Relaxed structures from a DFT study of a Si dangling bond (backed by two Si and one O) near the interface of HfSiO4 on Si(001)

They can include metastable forms and reference structures, such as a clean host or a free molecule. Learned potentials proposed many of the starting structures, and made any amorphous part.

A reaction's end (H4Hf19O88Si123, charge +1, net moment 1 μB), relaxed in r2SCAN:
234
Lattice="10.8885 0 0 0 10.8885 0 -1.2979 0.0441 32.6726" pbc="T T T"
O 9.241 1.433 0.138
O 1.202 3.942 0.062
O 3.591 6.819 0.071
Si 4.825 5.777 0.435
Si 5.626 10.25 0.444
Si 0.249 5.229 0.45
Si 8.1 2.506 0.626
Si 7.431 8.652 0.617
Si 10.348 0.351 0.68
Si 2.279 2.887 0.74
Si 2.549 7.931 0.72
Si 9.325 4.187 1.724
Si 6.479 1.243 1.761
Si 6.45 6.877 1.79
Si 3.843 4.153 1.898
Si 3.841 9.534 1.851
Si 9.189 9.572 1.873
Si 1.04 1.416 2.037
Si 1.102 6.732 2.055
Si 5.188 2.688 3.146
Si 7.886 5.492 3.084
Si 10.555 8.176 3.216
Si 2.464 10.889 3.226
Si 7.855 0.027 3.271
Si 10.577 2.849 3.281
Si 5.123 8.154 3.276
Si 2.503 5.431 3.378
Si 6.56 4.089 4.494
Si 3.803 1.388 4.572
Si 9.223 1.425 4.593
Si 9.188 6.82 4.561
Si 1.077 9.527 4.565
Si 6.499 9.536 4.615
Si 1.077 4.104 4.678
Si 3.819 6.829 4.691
Si 10.608 0.034 5.915
Si 7.876 2.768 5.945
Si 5.212 5.431 5.939
Si 5.143 0.026 5.954
Si 2.44 2.713 5.977
Si 10.572 5.491 5.955
Si 2.42 8.198 5.981
Si 7.859 8.17 5.961
Si 1.071 1.359 7.332
Si 6.517 1.393 7.295
Si 3.816 4.097 7.298
Si 9.236 4.112 7.326
Si 1.05 6.836 7.316
Si 6.524 6.802 7.343
Si 3.785 9.561 7.336
Si 9.245 9.552 7.279
Si 7.875 0.015 8.639
Si 2.436 5.467 8.641
Si 2.428 0.017 8.709
Si -0.288 2.742 8.681
Si 5.171 2.748 8.661
Si 7.885 5.451 8.709
Si -0.297 8.201 8.663
Si 5.144 8.178 8.687
Si 3.824 1.4 10.022
Si 9.211 1.371 10.018
Si 1.099 4.114 10.026
Si 3.763 6.819 10.044
Si 9.248 6.837 10.034
Si 6.529 9.549 10.034
Si 6.502 4.093 10.062
Si 1.06 9.526 10.05
Si 5.167 0.038 11.389
Si 7.845 2.7 11.41
Si 2.503 2.781 11.376
Si -0.263 5.487 11.38
Si 5.132 5.47 11.407
Si 2.411 8.17 11.431
Si 7.874 8.168 11.4
Si -0.321 10.895 11.365
Si 1.123 1.364 12.614
Si 9.232 4.105 12.672
Si 3.814 9.557 12.732
Si 6.485 1.362 12.838
Si 3.825 4.124 12.835
Si 1.059 6.812 12.828
Si 6.485 6.826 12.767
Si 9.235 9.524 12.762
Si -0.185 2.768 13.904
Si 2.42 0.041 14.034
Si 7.854 5.409 14.058
Si 5.159 8.245 14.141
Si 2.45 5.481 14.205
Si -0.335 8.179 14.173
Si 7.807 10.788 14.152
Si 5.143 2.735 14.252
Si 9.442 1.24 15.117
Si 1.037 4.055 15.443
Si 9.064 6.848 15.444
Si 1.11 9.567 15.448
Si 3.655 1.39 15.517
Si 3.811 6.906 15.544
Si 6.502 4.173 15.585
H 8.575 2.392 15.701
Si 6.503 9.495 15.697
Si -0.503 5.357 16.598
Si -0.127 0.203 16.712
Si 5.554 5.952 16.749
Si 2.721 8.547 16.845
Si 4.888 10.806 16.831
Si 2.037 2.491 16.903
Si 7.304 7.564 16.912
Si 8.146 3.23 17.024
O 9.335 4.284 17.318
O 0.902 1.333 17.363
O 3.845 9.655 17.52
O 0.35 6.218 17.665
O 5.36 0.833 18.112
O 8.193 2.048 18.069
H 5.197 5.546 18.13
O 2.083 8.216 18.309
O 2.409 3.011 18.384
O 7.619 7.532 18.516
Hf 0.592 7.169 19.338
O 3.153 0.654 19.619
Si 4.786 1.007 19.613
O -0.331 0.421 19.781
O 9.91 8.555 19.76
Hf 3.197 9.423 19.931
Hf 8.852 1.696 19.971
Hf 1.551 2.129 20.009
O 9.822 5.882 19.999
O 4.163 7.741 20.094
O 5.1 2.454 20.232
O -0.102 3.26 20.151
O 7.507 0.383 20.289
O 4.362 5.055 20.258
O 1.964 6.245 20.329
O 8.332 3.632 20.384
Hf 8.24 7.285 20.387
O 1.264 9.201 20.362
Si -0.239 9.832 20.5
O 5.201 10.542 20.473
Si 9.714 4.385 20.71
Si 3.534 6.374 20.744
Si 4.271 3.633 21.024
O 2.722 3.199 21.112
O 7.603 8.992 21.276
Si 6.618 10.361 21.449
O 7.05 6.221 21.663
O 1.389 0.951 21.87
O 9.325 1.664 22.073
O 3.173 9.77 22.058
O -0.642 9.92 22.055
O 9.925 4.722 22.288
O 3.638 6.574 22.323
O 9.304 7.361 22.34
O 4.922 3.884 22.514
O 6.915 0.587 22.641
O 5.74 9.253 22.609
Si 2.667 0.307 22.718
O 3.832 1.368 22.913
Si 8.026 1.68 23.114
Si 9.664 6.034 23.219
Hf 7.356 8.011 23.211
Hf -0.179 0.39 23.321
Hf 4.142 8.194 23.342
O 7.372 3.132 23.36
Hf 6.56 5.042 23.36
O 5.747 6.978 23.917
O 2.091 7.997 24.016
O 8.258 5.923 24.065
O 1.846 10.911 24.098
Hf 4.556 2.692 24.218
O 0.066 6.172 24.153
O 8.922 1.008 24.333
O 7.838 9.171 24.655
Si 1.351 6.819 24.872
O -0.236 10.02 24.944
O 5.673 1.314 25.011
O 5.62 4.382 25.17
O 2.45 5.668 25.212
O 3.978 9.222 25.164
O 2.992 3.114 25.338
Hf 1.75 9.43 25.732
Hf 8.868 10.336 25.807
Si 2.518 4.397 26.215
O 0.957 7.679 26.187
Si 5.91 1.103 26.577
Si 4.532 9.272 26.693
O 7.45 0.697 26.91
O -1.053 1.183 26.942
O 1.057 4.293 26.934
O 5.653 8.162 27.061
O 5.068 10.732 27.082
Hf 5.705 4.426 27.231
O 1.198 10.632 27.209
O 5.612 2.497 27.3
O 3.581 4.615 27.45
O 8.979 9.172 27.397
O 3.156 9.105 27.515
O 7.623 4.717 27.74
Si 0.21 0.785 27.816
O 1.137 2.023 28.388
O 5.184 6.15 28.648
Si 5.8 7.655 28.622
Hf 8.407 1.109 28.678
Hf 0.597 4.101 28.783
O 9.568 3.21 28.888
Si 8.473 8.895 28.9
Si 8.646 4.603 28.991
O 7.385 7.682 28.995
O 3.541 0.85 29.055
O -0.924 5.615 29.061
O -0.589 0.31 29.179
O 5.252 3.816 29.537
O 7.84 10.274 29.455
Si 2.315 1.702 29.572
O 1.619 5.723 29.641
O 4.907 8.579 29.581
Hf 3.674 5.052 29.704
Hf 3.348 9.786 29.668
O 7.168 2.079 29.781
O -1.085 8.515 29.815
O 2.409 3.314 29.893
O 1.616 8.78 29.923
O 7.723 4.554 30.334
Si 6.545 3.405 30.429
Hf 0.175 7.023 30.397
O 1.579 0.674 30.6
Hf 0.196 10.107 30.736
O 3.979 5.388 31.592
O 3.846 10.266 31.566
O -0.952 6.106 31.721
H 6.556 8.29 31.921
O 6.105 3.193 31.961
O -1.046 10.798 32.038
O 0.403 8.432 32.057
H 1.685 2.226 32.324

A reaction's end (H4Hf19O88Si123, charge +1, net moment 1 μB), relaxed in r2SCAN:
234
Lattice="10.8885 0 0 0 10.8885 0 -1.2979 0.0441 32.6726" pbc="T T T"
O 9.236 1.438 0.133
O 1.198 3.945 0.054
O 3.587 6.822 0.064
Si 0.247 5.234 0.445
Si 4.822 5.782 0.431
Si 5.626 10.256 0.445
Si 8.096 2.511 0.623
Si 7.428 8.658 0.612
Si 10.342 0.358 0.678
Si 2.274 2.893 0.734
Si 2.548 7.934 0.719
Si 9.322 4.191 1.72
Si 6.476 1.248 1.758
Si 6.447 6.883 1.784
Si 3.84 9.538 1.847
Si 3.838 4.157 1.892
Si 9.185 9.576 1.868
Si 1.036 1.422 2.032
Si 1.099 6.734 2.051
Si 5.184 2.693 3.139
Si 7.883 5.497 3.075
Si 2.46 0.005 3.216
Si 10.551 8.18 3.207
Si 7.852 0.031 3.267
Si 10.573 2.854 3.277
Si 5.121 8.158 3.271
Si 2.5 5.434 3.373
Si 6.556 4.094 4.482
Si 3.8 1.392 4.563
Si 9.219 1.431 4.587
Si 9.185 6.825 4.551
Si 1.072 9.532 4.552
Si 6.496 9.54 4.609
Si 1.074 4.108 4.672
Si 3.817 6.833 4.684
Si 5.139 0.031 5.944
Si 10.606 0.037 5.902
Si 7.87 2.775 5.936
Si 5.211 5.433 5.928
Si 10.568 5.496 5.944
Si 2.437 2.716 5.968
Si 2.413 8.204 5.965
Si 7.857 8.173 5.951
Si 1.067 1.36 7.32
Si 6.51 1.4 7.285
Si 3.816 4.098 7.286
Si 9.23 4.12 7.314
Si 1.046 6.844 7.302
Si 6.523 6.803 7.331
Si 3.777 9.565 7.321
Si 9.243 9.557 7.267
Si 7.873 0.022 8.621
Si 2.435 5.474 8.618
Si 2.425 0.022 8.698
Si -0.295 2.744 8.662
Si 5.166 2.752 8.656
Si 7.883 5.458 8.702
Si -0.3 8.207 8.652
Si 5.136 8.179 8.664
Si 3.816 1.402 10.018
Si 9.207 1.376 10.005
Si 1.095 4.119 9.993
Si 3.764 6.816 10.024
Si 9.246 6.848 10.027
Si 1.058 9.532 10.038
Si 6.518 9.553 9.999
Si 6.505 4.094 10.055
Si 5.175 0.037 11.369
Si 7.846 2.7 11.406
Si 2.485 2.796 11.356
Si -0.263 5.478 11.354
Si 5.132 5.471 11.393
Si 2.413 8.169 11.408
Si 7.856 8.187 11.374
Si -0.322 10.902 11.351
Si 1.087 1.406 12.603
Si 9.242 4.108 12.661
Si 6.491 6.831 12.746
Si 3.822 9.549 12.705
Si 9.186 9.571 12.736
Si 6.481 1.355 12.83
Si 3.823 4.119 12.814
Si 1.064 6.803 12.793
Si -0.232 2.753 13.944
Si 2.457 0.09 13.963
Si 7.844 5.396 14.032
Si -0.418 8.129 14.074
Si 5.188 8.264 14.127
Si 5.147 2.737 14.228
Si 2.443 5.464 14.185
Si 7.846 10.863 14.191
Si 0.885 9.73 15.152
Si 9.281 1.454 15.308
Si 1.057 4.036 15.43
Si 9.073 6.805 15.438
Si 3.682 1.371 15.521
Si 3.939 6.791 15.484
Si 6.609 4.055 15.562
Si 6.554 9.491 15.678
H 1.923 8.888 16.023
Si -0.49 5.306 16.598
Si -0.173 0.233 16.654
Si 5.665 5.84 16.721
Si 8.345 2.98 16.808
Si 4.95 10.784 16.823
Si 2.046 2.461 16.89
Si 7.33 7.539 16.905
Si 3.038 8.305 17.009
O 0.938 1.271 17.319
O 9.359 4.21 17.253
O 3.956 9.584 17.534
O 0.33 6.192 17.68
O 5.379 0.811 18.116
O 8.18 2.056 18.108
H 5.219 5.502 18.096
O 2.16 8.12 18.326
O 2.383 2.984 18.38
O 7.624 7.53 18.515
Hf 0.584 7.151 19.344
O 3.161 0.639 19.609
Si 4.794 1.002 19.61
O -0.342 0.434 19.779
O 9.912 8.55 19.759
Hf 8.825 1.717 19.964
Hf 1.537 2.116 20.013
O 9.824 5.88 20.018
Hf 3.222 9.441 20.045
O 4.166 7.736 20.125
O 5.097 2.451 20.227
O -0.105 3.259 20.158
O 7.489 0.387 20.305
O 4.344 5.052 20.266
O 1.264 9.226 20.308
O 8.328 3.639 20.449
O 1.95 6.253 20.369
Hf 8.239 7.282 20.389
Si -0.244 9.842 20.484
O 5.191 10.543 20.5
Si 9.719 4.383 20.734
Si 3.526 6.369 20.771
Si 4.266 3.624 21.024
O 2.719 3.182 21.111
O 7.603 8.989 21.287
Si 6.623 10.36 21.465
O 7.047 6.223 21.672
O 1.391 0.945 21.882
O -0.621 9.908 22.048
O 9.333 1.649 22.095
O 3.159 9.77 22.103
O 9.959 4.726 22.308
O 3.639 6.565 22.35
O 9.306 7.359 22.347
O 4.926 3.876 22.513
O 5.735 9.237 22.619
O 6.918 0.572 22.667
Si 2.661 0.323 22.752
O 3.838 1.369 22.922
Si 8.032 1.669 23.128
Si 9.674 6.037 23.231
Hf 7.363 8.001 23.218
Hf -0.187 0.38 23.324
O 7.371 3.119 23.376
Hf 6.57 5.028 23.358
Hf 4.161 8.172 23.384
O 5.756 6.967 23.94
O 2.099 8.001 24.038
O 1.841 0.043 24.129
O 8.263 5.916 24.067
Hf 4.566 2.694 24.227
O 0.062 6.19 24.18
O 8.921 0.997 24.352
O 7.842 9.162 24.662
Si 1.356 6.823 24.892
O 5.668 1.306 25.022
O -0.236 10.006 24.95
O 5.624 4.381 25.171
O 2.455 5.669 25.218
O 3.984 9.232 25.181
O 2.997 3.115 25.341
Hf 1.753 9.433 25.75
Hf 8.871 10.326 25.816
Si 2.521 4.396 26.219
O 0.969 7.679 26.212
Si 5.912 1.103 26.587
Si 4.536 9.281 26.711
O 7.45 0.689 26.916
O -1.054 1.18 26.948
O 1.06 4.293 26.936
O 5.659 8.173 27.074
O 5.066 10.741 27.104
Hf 5.709 4.432 27.236
O 1.194 10.628 27.228
O 5.624 2.503 27.303
O 8.978 9.164 27.407
O 3.584 4.614 27.453
O 3.158 9.108 27.527
O 7.626 4.727 27.742
Si 0.207 0.788 27.826
O 1.135 2.026 28.392
O 5.182 6.155 28.65
Si 5.801 7.659 28.634
Hf 8.405 1.11 28.684
Hf 0.597 4.105 28.785
O 9.567 3.215 28.889
Si 8.472 8.895 28.911
Si 8.648 4.61 28.993
O 7.384 7.682 29.012
O 3.541 0.856 29.06
O -0.922 5.62 29.061
O -0.593 0.317 29.189
O 5.255 3.822 29.534
O 7.838 10.275 29.461
Si 2.313 1.706 29.577
O 1.621 5.727 29.64
O 4.905 8.581 29.592
Hf 3.674 5.056 29.704
Hf 3.347 9.792 29.675
O 7.167 2.083 29.786
O -1.084 8.52 29.823
O 2.408 3.318 29.896
O 1.616 8.782 29.929
O 7.724 4.559 30.335
Si 6.545 3.411 30.429
Hf 0.18 7.029 30.398
O 1.579 0.677 30.604
Hf 0.195 10.111 30.741
O 3.98 5.393 31.59
O 3.845 10.275 31.568
O -0.952 6.112 31.718
H 6.553 8.298 31.915
O 6.1 3.202 31.96
O -1.049 10.805 32.037
O 0.399 8.438 32.061
H 1.684 2.233 32.319

A reaction's end (H4Hf19O88Si123, charge +1, net moment 1 μB), relaxed in r2SCAN:
234
Lattice="10.8885 0 0 0 10.8885 0 -1.2979 0.0441 32.6726" pbc="T T T"
O 9.24 1.436 0.139
O 1.201 3.944 0.062
O 3.592 6.823 0.073
Si 0.249 5.233 0.446
Si 4.825 5.779 0.431
Si 5.625 10.253 0.441
Si 8.099 2.51 0.624
Si 7.431 8.658 0.616
Si 10.347 0.355 0.68
Si 2.278 2.891 0.74
Si 2.549 7.934 0.718
Si 9.324 4.191 1.722
Si 6.477 1.246 1.758
Si 6.449 6.881 1.787
Si 3.84 9.537 1.848
Si 3.842 4.158 1.897
Si 9.187 9.577 1.874
Si 1.038 1.42 2.037
Si 1.101 6.734 2.053
Si 5.187 2.692 3.143
Si 7.885 5.496 3.08
Si 2.463 0.004 3.222
Si 10.554 8.18 3.214
Si 7.851 0.032 3.271
Si 10.575 2.854 3.279
Si 5.121 8.157 3.272
Si 2.501 5.435 3.377
Si 6.559 4.093 4.489
Si 3.802 1.392 4.568
Si 9.22 1.433 4.59
Si 9.186 6.824 4.557
Si 1.076 9.531 4.561
Si 6.495 9.538 4.612
Si 1.074 4.108 4.676
Si 3.818 6.834 4.689
Si 10.606 0.04 5.906
Si 7.874 2.777 5.944
Si 5.212 5.433 5.933
Si 5.139 0.029 5.95
Si 2.438 2.716 5.973
Si 10.57 5.496 5.952
Si 2.418 8.202 5.978
Si 7.856 8.172 5.956
Si 1.067 1.361 7.325
Si 6.513 1.398 7.288
Si 3.815 4.1 7.29
Si 9.233 4.124 7.327
Si 1.047 6.842 7.314
Si 6.523 6.803 7.339
Si 3.783 9.564 7.334
Si 9.243 9.558 7.269
Si 7.873 0.019 8.628
Si 2.437 5.472 8.633
Si 2.419 0.017 8.704
Si -0.287 2.75 8.673
Si 5.166 2.75 8.653
Si 7.882 5.462 8.716
Si -0.302 8.211 8.655
Si 5.144 8.178 8.682
Si 3.812 1.404 10.011
Si 9.21 1.376 10.004
Si 1.101 4.119 10.017
Si 3.762 6.82 10.039
Si 9.246 6.861 10.037
Si 6.532 9.551 10.022
Si 6.495 4.093 10.057
Si 1.055 9.525 10.051
Si -0.317 0.025 11.358
Si 5.148 0.021 11.362
Si 7.848 2.699 11.397
Si 2.499 2.785 11.374
Si -0.257 5.502 11.361
Si 5.128 5.47 11.403
Si 2.405 8.164 11.43
Si 7.872 8.194 11.418
Si 1.121 1.371 12.617
Si 9.221 4.139 12.638
Si 3.8 9.556 12.728
Si 6.447 1.366 12.8
Si 3.823 4.123 12.834
Si 1.06 6.805 12.834
Si 6.482 6.828 12.76
Si 9.271 9.549 12.786
Si -0.192 2.81 13.852
Si 2.426 0.049 14.037
Si 7.85 5.412 14.044
Si 5.121 8.207 14.131
Si 7.649 10.667 14.075
Si 5.158 2.744 14.24
Si 2.447 5.463 14.22
Si -0.321 8.177 14.19
H 8.242 0.853 15.144
Si 9.08 6.831 15.437
Si 1.154 9.544 15.444
Si 3.682 1.393 15.511
Si 9.571 1.664 15.472
Si 1.027 4.033 15.461
Si 6.615 4.071 15.568
Si 3.838 6.842 15.576
Si 6.456 9.422 15.71
Si -0.504 5.352 16.628
Si -0.055 0.175 16.732
Si 5.611 5.84 16.729
Si 4.889 10.794 16.835
Si 2.071 2.471 16.919
Si 8.365 3.082 16.887
Si 7.313 7.501 16.911
Si 2.746 8.511 16.858
O 1.012 1.257 17.437
O 9.311 4.34 17.369
O 3.854 9.639 17.515
O 0.363 6.241 17.66
O 5.372 0.809 18.114
O 8.179 2.073 18.112
H 5.238 5.466 18.114
O 2.088 8.215 18.317
O 2.426 3.037 18.385
O 7.616 7.519 18.513
Hf 0.589 7.175 19.349
O 3.161 0.648 19.612
Si 4.795 0.998 19.615
O -0.347 0.425 19.784
O 9.901 8.556 19.763
Hf 3.195 9.423 19.948
Hf 8.831 1.713 19.978
Hf 1.545 2.115 19.992
O 9.829 5.884 20.007
O -0.101 3.257 20.144
O 4.163 7.739 20.093
O 5.103 2.449 20.228
O 7.494 0.385 20.302
O 4.354 5.051 20.256
O 1.961 6.251 20.338
O 8.334 3.64 20.442
Hf 8.238 7.278 20.389
O 1.254 9.208 20.357
Si -0.251 9.838 20.5
O 5.196 10.534 20.483
Si 9.725 4.386 20.723
Si 3.534 6.373 20.746
Si 4.265 3.625 21.016
O 2.719 3.182 21.101
O 7.597 8.984 21.279
Si 6.618 10.357 21.457
O 7.045 6.22 21.666
O 1.387 0.945 21.864
O 9.33 1.661 22.095
O 3.166 9.765 22.064
O -0.647 9.917 22.059
O 9.965 4.728 22.297
O 3.641 6.574 22.325
O 9.302 7.356 22.343
O 4.918 3.878 22.508
O 5.737 9.246 22.617
Si 2.663 0.306 22.717
O 6.916 0.575 22.657
O 3.832 1.362 22.911
Si 8.025 1.673 23.126
Si 9.67 6.033 23.225
Hf 7.354 8.003 23.213
Hf -0.184 0.39 23.321
O 7.361 3.121 23.372
Hf 6.558 5.034 23.354
Hf 4.143 8.188 23.352
O 5.746 6.971 23.923
O 2.09 7.997 24.024
O 8.258 5.91 24.06
O 1.843 10.915 24.099
Hf 4.558 2.686 24.212
O 0.054 6.187 24.18
O 8.917 1.001 24.348
O 7.842 9.157 24.661
Si 1.351 6.822 24.884
O -0.235 10.017 24.95
O 5.666 1.308 25.017
O 5.617 4.38 25.169
O 2.45 5.668 25.214
O 3.976 9.225 25.172
O 2.995 3.113 25.335
Hf 1.749 9.436 25.733
Hf 8.868 10.328 25.808
Si 2.52 4.393 26.213
O 0.969 7.683 26.203
Si 5.91 1.101 26.581
Si 4.532 9.275 26.7
O 7.449 0.69 26.912
O -1.054 1.182 26.945
O 1.059 4.289 26.933
O 5.654 8.167 27.067
O 5.066 10.735 27.093
Hf 5.707 4.427 27.225
O 1.201 10.634 27.216
O 5.622 2.498 27.304
O 3.582 4.611 27.45
O 8.98 9.169 27.403
O 3.158 9.106 27.524
O 7.624 4.722 27.738
Si 0.209 0.786 27.819
O 1.135 2.024 28.392
O 5.183 6.15 28.647
Si 5.8 7.655 28.627
Hf 8.406 1.108 28.678
Hf 0.597 4.102 28.781
O 9.567 3.214 28.887
Si 8.471 8.896 28.905
Si 8.646 4.607 28.989
O 7.383 7.682 29.003
O 3.539 0.851 29.06
O -0.924 5.619 29.059
O -0.591 0.312 29.182
O 5.252 3.816 29.539
O 7.839 10.275 29.46
Si 2.312 1.703 29.576
O 1.62 5.725 29.639
O 4.905 8.575 29.589
Hf 3.675 5.052 29.7
Hf 3.347 9.785 29.664
O 7.171 2.08 29.786
O -1.087 8.517 29.82
O 2.407 3.316 29.895
O 1.613 8.781 29.924
O 7.723 4.558 30.332
Si 6.546 3.408 30.428
Hf 0.177 7.025 30.392
O 1.575 0.677 30.606
Hf 0.194 10.109 30.737
O 3.978 5.391 31.59
O 3.844 10.268 31.565
O -0.951 6.109 31.719
H 6.559 8.297 31.921
O 6.106 3.199 31.961
O -1.046 10.799 32.041
O 0.402 8.434 32.058
H 1.687 2.229 32.326

A reaction's end (H4Hf19O88Si123, charge +1, net moment 1 μB), relaxed in r2SCAN:
234
Lattice="10.8885 0 0 0 10.8885 0 -1.2979 0.0441 32.6726" pbc="T T T"
O 9.245 1.435 0.138
O 1.205 3.941 0.059
O 3.598 6.821 0.074
Si 0.254 5.23 0.441
Si 4.831 5.777 0.424
Si 5.629 10.25 0.432
Si 8.104 2.509 0.621
Si 7.436 8.655 0.607
Si 10.352 0.354 0.678
Si 2.282 2.887 0.734
Si 2.553 7.931 0.714
Si 9.331 4.188 1.718
Si 6.482 1.243 1.752
Si 6.456 6.88 1.78
Si 3.846 9.535 1.843
Si 3.847 4.154 1.889
Si 9.191 9.574 1.869
Si 1.043 1.419 2.034
Si 1.106 6.731 2.049
Si 5.192 2.689 3.138
Si 7.891 5.495 3.075
Si 10.559 8.177 3.209
Si 2.469 10.89 3.218
Si 7.856 0.03 3.266
Si 10.58 2.852 3.278
Si 5.128 8.155 3.268
Si 2.508 5.431 3.372
Si 6.564 4.091 4.481
Si 3.808 1.389 4.562
Si 9.225 1.429 4.585
Si 9.193 6.822 4.551
Si 1.081 9.529 4.554
Si 6.502 9.537 4.606
Si 1.082 4.106 4.671
Si 3.825 6.831 4.681
Si 5.146 0.028 5.95
Si 10.613 0.035 5.906
Si 7.877 2.773 5.943
Si 5.219 5.431 5.931
Si 2.445 2.713 5.972
Si 10.576 5.493 5.951
Si 2.424 8.2 5.974
Si 7.864 8.172 5.955
Si 1.074 1.359 7.322
Si 6.517 1.396 7.287
Si 3.823 4.097 7.285
Si 9.239 4.117 7.319
Si 1.054 6.841 7.307
Si 6.53 6.802 7.331
Si 3.788 9.563 7.327
Si 9.25 9.555 7.267
Si 7.881 0.018 8.633
Si 2.443 5.469 8.633
Si 2.43 0.018 8.71
Si -0.287 2.74 8.677
Si 5.17 2.749 8.663
Si 7.89 5.459 8.714
Si -0.294 8.207 8.661
Si 5.151 8.18 8.683
Si 3.822 1.399 10.021
Si 9.213 1.371 10.014
Si 1.104 4.114 10.007
Si 3.771 6.819 10.03
Si 9.251 6.853 10.034
Si 1.064 9.527 10.047
Si 6.538 9.55 10.019
Si 6.508 4.093 10.055
Si 5.18 0.035 11.382
Si 7.848 2.7 11.416
Si 2.49 2.782 11.384
Si -0.253 5.488 11.366
Si 5.138 5.471 11.406
Si 2.42 8.167 11.43
Si 7.882 8.19 11.418
Si -0.321 10.893 11.376
Si 1.101 1.377 12.622
Si 9.244 4.118 12.651
Si 3.829 9.556 12.714
Si 6.484 1.355 12.836
Si 3.828 4.122 12.82
Si 1.068 6.803 12.815
Si 6.488 6.835 12.758
Si 9.227 9.555 12.791
Si -0.235 2.757 13.936
Si 2.436 0.042 14.013
Si 7.853 5.4 14.047
Si 5.151 2.746 14.242
Si 2.468 5.478 14.207
Si -0.323 8.17 14.163
Si 5.163 8.244 14.15
Si 7.841 10.861 14.207
Si 9.308 1.442 15.284
Si 1.058 4.036 15.412
Si 9.084 6.826 15.427
Si 1.144 9.557 15.396
Si 3.666 1.386 15.501
Si 6.601 4.075 15.574
Si 3.85 6.872 15.556
Si 6.522 9.495 15.682
Si -0.145 0.183 16.601
Si -0.496 5.306 16.595
Si 5.617 5.869 16.723
Si 8.36 2.959 16.804
Si 2.727 8.532 16.837
Si 4.894 10.794 16.832
Si 2.002 2.439 16.9
Si 7.32 7.54 16.901
O 9.365 4.198 17.238
O 0.89 1.264 17.338
O 3.845 9.644 17.505
H 9.969 10.329 17.623
O 0.321 6.193 17.669
O 5.351 0.818 18.115
O 8.209 2.032 18.1
H 5.241 5.506 18.11
O 2.054 8.225 18.289
O 2.358 2.973 18.378
O 7.627 7.538 18.505
Hf 0.573 7.172 19.328
O 3.141 0.644 19.62
Si 4.774 1.001 19.615
O -0.315 0.45 19.841
O 9.902 8.568 19.776
Hf 3.186 9.424 19.941
Hf 8.834 1.716 19.972
Hf 1.512 2.105 20.02
O 9.806 5.886 20.007
O 4.149 7.736 20.069
O 5.083 2.45 20.23
O -0.118 3.266 20.155
O 4.335 5.049 20.25
O 7.498 0.387 20.305
O 1.945 6.252 20.318
O 8.317 3.637 20.439
Hf 8.233 7.29 20.384
O 1.257 9.202 20.366
Si -0.24 9.843 20.521
O 5.19 10.54 20.481
Si 9.703 4.39 20.725
Si 3.518 6.375 20.729
Si 4.246 3.626 21.017
O 2.702 3.183 21.107
O 7.59 8.991 21.281
Si 6.612 10.364 21.454
O 7.038 6.225 21.662
O 1.385 0.95 21.896
O 9.327 1.662 22.106
O 3.163 9.765 22.067
O -0.639 9.911 22.081
O 9.941 4.733 22.299
O 3.622 6.586 22.308
O 9.29 7.362 22.346
O 4.905 3.885 22.506
O 5.728 9.247 22.616
Si 2.663 0.301 22.733
O 6.908 0.577 22.659
O 3.834 1.357 22.921
Si 8.017 1.673 23.129
Si 9.656 6.039 23.228
Hf 7.342 8.007 23.21
Hf -0.188 0.395 23.333
Hf 6.552 5.038 23.343
Hf 4.132 8.188 23.347
O 7.345 3.119 23.373
O 5.733 6.967 23.915
O 2.081 7.996 24.028
O 8.245 5.915 24.063
O 1.846 10.907 24.116
Hf 4.566 2.686 24.209
O 0.044 6.187 24.18
O 8.904 1 24.356
O 7.833 9.152 24.666
Si 1.342 6.819 24.885
O 5.673 1.309 25.02
O -0.239 10.02 24.963
O 5.617 4.384 25.169
O 2.442 5.664 25.21
O 3.971 9.219 25.174
O 3.002 3.111 25.334
Hf 1.743 9.43 25.738
Hf 8.858 10.326 25.809
Si 2.521 4.391 26.209
O 0.963 7.675 26.207
Si 5.907 1.102 26.584
Si 4.532 9.273 26.698
O 7.443 0.686 26.922
O -1.056 1.178 26.95
O 1.06 4.282 26.931
O 5.658 8.17 27.07
O 5.058 10.736 27.09
Hf 5.708 4.428 27.218
O 1.2 10.623 27.232
O 5.62 2.499 27.306
O 3.581 4.612 27.448
O 8.974 9.171 27.409
O 3.161 9.099 27.529
O 7.624 4.722 27.736
Si 0.206 0.781 27.822
O 1.133 2.02 28.392
O 5.183 6.149 28.644
Si 5.799 7.655 28.628
Hf 8.404 1.105 28.682
Hf 0.597 4.098 28.778
O 9.566 3.214 28.887
Si 8.468 8.896 28.91
Si 8.645 4.607 28.986
O 7.382 7.681 29.01
O 3.54 0.849 29.057
O -0.924 5.619 29.057
O -0.593 0.313 29.188
O 5.25 3.814 29.542
O 7.838 10.274 29.469
Si 2.313 1.7 29.573
O 1.619 5.721 29.637
O 4.904 8.572 29.593
Hf 3.676 5.049 29.692
Hf 3.345 9.781 29.656
O 7.171 2.08 29.791
O -1.087 8.516 29.822
O 2.407 3.313 29.893
O 1.612 8.774 29.922
O 7.722 4.56 30.331
Si 6.547 3.409 30.427
Hf 0.176 7.022 30.385
O 1.579 0.672 30.604
Hf 0.197 10.105 30.733
O 3.982 5.39 31.585
O 3.845 10.268 31.561
O -0.951 6.107 31.717
H 6.567 8.293 31.913
O 6.109 3.203 31.963
O -1.039 10.795 32.044
O 0.404 8.43 32.057
H 1.689 2.223 32.321
